Simulation summary

Calculations on the reaction Si-O + HCl → Si-Cl + H-O of one molecule with one Si-O bond in carbon-bridged OSG (SiCOH) with bridging CH2:O = 1:3 (model Si32C16O48H32) (representative scissile bond of 1.63 Å, attacked Si center bearing 3 O and 1 C, departing O 2-fold coordinated by Si with a bond angle of 140°) with r2SCAN+rVV10 (remark: this method missed its lab check on reaction energies; the glass is a bond-switching model; the attacked bond doesn't fully break) yield a free energy of reaction (each gas at 1 bar, 25 °C) of 1.59 eV, a free energy of reaction (each gas at 1 bar, 400 °C) of 2.16 eV and a free energy of reaction (each gas at 1 bar, 900 °C) of 2.89 eV.
Calculations on a Zn atom (neighbours O at 1.90, 2.03 and 2.06 Å; nearest metal Zn at 2.61 Å; 2.2 Å from the defect) at an O vacancy (charge +1; the missing O was bonded to 1 In, 1 Ga and 1 Zn; nearest metals In at 2.1 Å, Zn at 2.2 Å, Ga at 2.5 Å, Zn at 3.4 Å and Zn at 3.5 Å) in amorphous In-Ga-Zn-O (In:Ga:Zn = 2:1:2) with HSE06 on r2SCAN geometries (remark: a learned potential made the glass; it may ionize in a larger cell; this form is never the stable one in HSE06) yield a net s spin on the atom (in its PAW sphere) of 0.035 electrons, a net p spin on the atom (in its PAW sphere) of 0.033 electrons and a net d spin on the atom (in its PAW sphere) of 0.008 electrons.
With DFT-LDA, we obtain for polar orthorhombic (Pca21) Hf0.5Zr0.5O2 with Y on 12.5% of the cation sites and Nb on 12.5% of the cation sites (stress-free, one quasi-random Hf12Zr12Y4Nb4O64 cell, single domain, axis 1 the long one and 3 along the polarization as counted from fluorite) (remark: not checked against measurements) an elastic constant C44 of 86 GPa, an elastic constant C55 of 89 GPa and an elastic constant C66 of 128 GPa.
Calculations on interstitial Si (Si_i) in alpha-Al2O3 (space group #167) (charge state +4, free-carrier scattering neglected, defect concentration 1 × 10²⁰ cm⁻³, directionally averaged) with r2SCAN + T-matrix and Boltzmann transport (remark: this method missed its lab check on dopants that give free carriers; the defect's scattering is probably a little low) yield a reduction of the lattice thermal conductivity at 300 K of 29 % and an added thermal resistivity at 300 K of 10 m K/kW.
With ωB97M-V//ωB97X-D3(BJ), we obtain for the gas-phase dissociative ionization e⁻ + SiH2(SMe2) → SiH2 + Me2S⁺ + 2 e⁻ (remark: not checked against measurements) a thermochemical threshold energy at 0 K of 9.66 eV.
With RPBE ΔSCF on r2SCAN+rVV10 geometries, we obtain for a C atom (bonded to O, and to Ru of the surface) of intact adsorbed CO on Ru(0001), with a full layer of H in fcc hollows (coverage 0.99 per nm²) (remark: not checked against measurements) a core-level C 1s binding-energy shift (relative to C bonded to O in gaseous CO, after adding the adsorbate-free surface's work function) of -5.39 eV.
Calculations on gaseous Ta(NEt2) (name: (diethylamido)tantalum) with B2GP-PLYP-D3(BJ)//ωB97X-D3(BJ) (remark: the singlet is spin-contaminated, so the true gap is probably about twice this; spin-contaminated) yield an electronic energy of the singlet relative to the triplet of 0.36 eV.
With r2SCAN+rVV10//rev-vdW-DF2, we obtain for the reaction step from MoO2Cl2* and BH2* to MoO2Cl* and BH2Cl* on the Mo(111) facet (remark: this method puts whole depositions too far uphill) a reaction energy (each species adsorbed separately) of 0.59 eV.
With DD-PBE0 on HSE06 geometries, we obtain for a Mn-for-Ga substitution (MnGa) in GaInO4Zn (space group #10) (Ga and Zn ordered in rows, charge 0, spin 2, about Cs symmetry, nucleus: Ga with 5 O at 1.90 to 2.08 Å, 3.03 Å from the atom with the most spin) a quadrupole coupling eQVzz/h of ⁶⁹Ga of 9.87 MHz and a net spin on the atom (in its Voronoi cell) of 0.004 electrons.
Calculations on the gas-phase reaction Ta(NMe2) → Ta + NMe2 with a collision-limit estimate on ωB97M-V//PBE0-D3(BJ) (remark: not checked against measurements; spin-orbit coupling is treated only roughly) yield a log10 of an upper bound on the high-pressure rate constant in s⁻¹ (200 °C) of -15.6, a log10 of an upper bound on the high-pressure rate constant in s⁻¹ (300 °C) of -10.0 and a log10 of an upper bound on the high-pressure rate constant in s⁻¹ (400 °C) of -6.1.
With r2SCAN meta-GGA, we obtain for an In atom (bonded to 4 O; 2.87 Å from the defect) at an O vacancy holding one H (charge -1; as H on metal; the missing O was bonded to 3 In and 1 Ga; nearest metals In at 2.2 Å, In at 2.2 Å, Ga at 2.6 Å, In at 2.9 Å and In at 3.0 Å) in amorphous In-Ga-Zn-O (In:Ga:Zn = 4:1:1) (remark: such values missed their lab check, which had only other elements; a learned potential made the glass; metals trap two of the electrons, and in HSE06 such forms are almost never as stable as charge +1; includes a lasting rearrangement of the glass) a quadrupole coupling C_Q of ¹¹⁵In of 141 MHz and a field-gradient asymmetry η of 0.30.
With r2SCAN meta-GGA, we obtain for wz-Ga0.75Sc0.25N with a cation-site Al concentration of 33.3% (fully relaxed, single Ga20Al16Sc12N48 SQS) (remark: not checked against measurements) a static permittivity perpendicular to c (at fixed strain) of 9.83 and a static permittivity along c (at fixed strain) of 12.37.
With RPBE ΔSCF on r2SCAN+rVV10 geometries, we obtain for a surface Co atom (bonded to 9 Co, and to F of the adsorbate; level with the adsorbate-free surface's top heavy atom; one of 6 alike) beside reacted ClF3 (split into Cl (on Co) and 3 × F (on Co)) on bare Co(0001) (coverage 1.19 per nm²) (remark: its lab check passed, but had no case like this; other products may be lower; about the mean of a spin-split line) a core-level Co 2p3/2 binding-energy shift (relative to the substrate's own line) of -0.16 eV.
Calculations on Cl on the Al site at the Σ11 (113)[1-10] symmetric tilt grain boundary in L1_2 Al3Sc (solute on the Al site 1.4 Å away from the interface plane, boundary area of 1.11 nm² per solute atom) with r2SCAN meta-GGA (remark: not checked against measurements) yield a segregation energy from a substitutional site in bulk Al3Sc (negative if bound) of -0.80 eV.
Calculations on the etch step HCl(g) → Cl (on 3 W) + H (on 3 W) (HCl breaking its H-Cl bond) on bare W(110) surface (lateral cell area of 1.13 nm²) with r2SCAN+rVV10 (remark: not checked against measurements) yield a reaction energy (from the separated reactants to the product) of -3.03 eV.
Calculations on gaseous Si(NHtBu)⁻ (triplet, anion of: (tert-butylamido)silicon) with PBE0-D3(BJ)//ωB97X-D3(BJ) (remark: the singlet is spin-contaminated, so the true gap may differ much; a ground state's spin is unsure; the ion is at best metastable) yield an electronic energy of the singlet relative to the triplet of 0.08 eV.
With r2SCAN+rVV10, we obtain for t-phase HfO2 (space group P42/nmc) with 6.25 cation% La and 6.25 cation% Ta (fully relaxed, single Hf28La2Ta2O64 SQS) (remark: the tetragonal cell is distorted, and is tetragonal only on average) a density of 10.220 g/cm³ and an effective polar phonon frequency of 227 cm-1.
With DD-RSH-CAM, we obtain for a Ti-for-Ge substitution (TiGe) in cristobalite-like GeSe2 (space group #122) (remark: a further charge may be stable; this method missed its lab check) a highest stable charge of 0.00 e.
With CCSD(T)//PBE0-D3(BJ), we obtain for the gas-phase reaction [LuCl3]2 → 2 LuCl3 (remark: not checked against measurements) a dissociation enthalpy at 298 K of 226.8 kJ/mol.
With DFT-LDA, we obtain for wz-AlN with a cation-site Lu concentration of 8.33% ((0001) layer biaxially strained by +2%, one Al44Lu4N48 quasirandom cell, no configurational averaging) (remark: not checked against measurements) a lattice constant a of 3.202 Å and a lattice constant c of 4.893 Å.
With optB88-vdW//rev-vdW-DF2, we obtain for the reaction CH2NH* → CHNH* + H* on Al/Ni-terminated NiAl(110) (remark: the same calculation in rev-vdW-DF2 missed its lab check) an activation barrier from the adsorbed reactant of 0.60 eV and an energy of the transition state relative to the gas-phase reactant of -0.62 eV.
With optB88-vdW//rev-vdW-DF2, we obtain for the dissociation step Mo(NH)F5(ad) → MoF5(ad) + NH(ad) on β-Mo2N(001) with mixed Mo/N termination (remark: the same calculation in rev-vdW-DF2 missed its lab check) an activation barrier from the adsorbed reactant of 0.27 eV.
With RPBE//rev-vdW-DF2, we obtain for the reaction Ti(Cp)* → Ti(cyclo[CCHCHCHCH])* + H* on Si-terminated C54-TiSi2(111) (remark: the barrier may be too low, as DFT didn't follow the whole path) an activation barrier from the adsorbed reactant of 2.12 eV.
With B2GP-PLYP-D3(BJ)//ωB97X-D3(BJ), we obtain for CdBr(g) + e⁻ → Cd(g) + Br⁻(g) (remark: not checked against measurements) a thermochemical threshold energy at 0 K of -1.79 eV.
With DD-PBE0, we obtain for a substitutional chlorine impurity (Cl_O) in an amorphous oxide of In and Ga in the atomic ratio 3:1 (EF = E_CBM, μ referenced to ½Cl2 and ½O2) (remark: a learned potential made the glass; not checked against measurements; some sites trap no further electrons) a standard deviation over sites of the formation energy (charge +1) of 0.37 eV.
Calculations on the wurtzite polymorph of Al0.67Sc0.33N with As substituting for 4.17 of every 100 anions (zero pressure, one Al32Sc16N46As2 SQS, single-domain state) with DFT-LDA (remark: not checked against measurements) yield a piezoelectric constant e33 of 2.22 C/m², a piezoelectric constant e31 of -0.66 C/m², a piezoelectric constant e15 of -0.29 C/m² and a piezoelectric constant e31,f of a clamped film of -1.88 C/m².
With DFT (PBEsol), we obtain for t-phase HfO2 (space group P42/nmc) with 12.5 cation% Ga and 12.5 cation% Nb (fully relaxed, single Hf24Ga4Nb4O64 SQS) (remark: not checked against measurements; the tetragonal cell is distorted, and is tetragonal only on average; the cell is held, and may deform if free) a mean optical permittivity of 5.27.
With ωB97M-V without VV10//ωB97X-D3(BJ), we obtain for gaseous AlMe(NH3) (name: ammine(methyl)aluminium) (remark: not checked against measurements) a mean static electronic polarizability of 12.8 Å³.
Calculations on the reaction O-H* + MoO2Cl2 → O-MoO2Cl* + HCl at a full inhibitor layer of ethanol (bound by EtOH + OH* → C2H5O* + H2O; 4.1 per nm²), less one molecule per cell, on a-TiO2 slab with 4.1 surface OH per nm² (1.46 nm² supercell, gas pressure 10 Pa) with transition-state theory on optB88-vdW//r2SCAN+rVV10 (remark: not checked against measurements; from a constrained structure, not a true saddle; one patch of a glass that a learned potential made; the products lie above the transition state; with estimated vibrations) yield a log10 of the rate constant of the reaction from the adsorbed state in s⁻¹ (400 °C) of 4.8.
With r2SCAN+rVV10//rev-vdW-DF2, we obtain for the decomposition of surface-bound CHNH2 to surface-bound NH2 and CH on silicon-terminated NbSi2(10-12) (remark: not checked against measurements; the surface itself rearranges) a reaction energy (each species adsorbed separately) of -1.52 eV.
Calculations on interstitial F next to interstitial H in wurtzite GaN (space group P63mc) (charge +1, spin 1/2, about C1 symmetry, nucleus: F with 2 Ga at 1.88 to 1.91 Å and 1 N at 2.07 Å, part of the defect, 2.07 Å from the atom with the most spin) with r2SCAN on HSE06 geometries (remark: a lower, rearranged state exists) yield a net spin on the atom (in its Voronoi cell) of 0.094 electrons.
With DFT-LDA, we obtain for polar Pca2₁ ZrO2 containing Ca on 3.12% of cation sites together with compensating O-site vacancies on 1.56% of O sites (film orientation (001), biaxial strain -3%, alloy model: one Zr31CaO63 SQS, domain state: single, tensor axes: 1 = long axis, 3 = P direction from the fluorite reference) (remark: not checked against measurements; functionals disagree widely) a piezoelectric constant e33 of -0.78 C/m².